Calculated properties

| crystal | space group | theory | result |
|---|---|---|---|
| Mg3InAl | Pnma | DFT-r2SCAN | ρλ figure of merit along the worst transport axis 16.0 ×10⁻¹⁶ Ω m² |
| Mg3Hf2Zr2 | No. 65 | DFT-r2SCAN | average volume per atom 23.1 Å³/atom |